clean (0001) surface of cobalt, C atom (in C11H10Co2O5; bonded to O and Co, and to Co of the surface) of the adsorbed product of the step CCTBA → CO* + C11H10Co2O5* (CCTBA dissociates at its Co-C bond), areal coverage of 1.19 per square nanometer | r2SCAN ΔSCF on r2SCAN+rVV10 geometries (remark: its lab check passed, but had no case like this; the product may have lower forms) | C 1s binding energy (referenced to the Fermi level, calibrated to one measured line) 285.60 eV
amorphous In-Ga oxide (In:Ga = 1:1), In atom (bonded to 6 O at 2.10 to 2.40 Å), defect-free, quenched sample 7 | LAK on r2SCAN geometries (remark: such values missed their lab check, which had only other elements; a learned potential made the glass) | nuclear quadrupole interaction constant C_Q(¹¹⁵In) -144 MHz
alpha-gallium(III) nitride, F(i)-Sn(Ga) complex, charge +1, spin 1/2, about C1 symmetry, nucleus: F with 1 Ga at 1.90 Å, 1 N at 2.16 Å and 1 Sn at 2.23 Å, part of the defect, 2.16 Å from the atom with the most spin | HSE06 (remark: in a test radical the isotropic part was over 25% off the all-electron value) | a_iso(¹⁹F) 325 MHz | ¹⁹F dipolar hyperfine coupling T (A∥ = A_iso + 2T) 117 MHz
amorphous HfO2 on amorphous Al2O3, O atom (bonded to 4 Hf at 2.11 to 2.53 Å; 4.5 Å from the defect's centre; 3.4 Å into the amorphous HfO2 from the other interface) at an O vacancy (charge +2; 4.1 Å into the amorphous HfO2 from the interface) in a stack | PBEsol ΔSCF on HSE06 geometries (remark: atoms' shifts narrowly missed their lab check; one small model of the interface) | O 1s core-electron binding energy shift (ΔCEBE), zeroed at the interior average of the amorphous HfO2 film without the defect 0.02 eV | initial-state component of the O 1s binding-energy shift, referenced to the average peak position inside the pristine a-HfO2 0.17 eV | O 1s CLS, screening part (ref. mean line inside defect-free a-HfO2) -0.15 eV
CHCNH2* → CHCNH* + H* step on the (001) face of Al/Cu-terminated η2-CuAl, indexed with b < c < a | rev-vdW-DF2 | stretched N-H bond length in the TS geometry (bond breaking) 1.64 Å | magnitude of the TS imaginary frequency with the slab atoms held fixed 1167 cm-1 | q_Bader(ads) at the TS -2.07 e | zero-point energy correction to the forward activation energy -0.26 eV
zinc-blende Si0.5Ge0.5, Nb(Si) defect, an ordered alloy, charge -1, spin 1, about Td symmetry, nucleus: Nb with 4 Ge at 2.53 Å, part of the defect and with the most spin | PBEsol on HSE06 geometries (remark: transition-metal guests' couplings missed their lab check; much of the isotropic part may be the PAW potential's error; the PAW potential put a test molecule's isotropic part far off; the orbital term is left out, and may be large) | isotropic HFCC of niobium-93 11.9 MHz
4-atom niobium cluster on the bare (110) surface of rutile TiO2, most favorable adsorption geometry found, cluster unreacted with the surface | PBEsol (remark: the same calculation in r2SCAN+rVV10 missed its lab check; rests on an intact structure that is metastable against reacting with the surface; the program warned about an electronic state; a cluster changed between flat and heaped in this method; depends on the slab's thickness) | average energy per atom needed to remove all atoms of the cluster from the surface to vacuum as free atoms 6.46 eV
product complex formed when Ti(CH3CH(CH3)O)4 is protonolyzed by HCl in the gas phase to Ti(CH3CH(CH3)O)3Cl and CH3CH(CH3)OH, in the singlet electronic state | ωB97M-V//ωB97X-D3(BJ) (remark: not checked against measurements) | enthalpy at 298 K with respect to the infinitely separated reactants -77.2 kJ mol⁻¹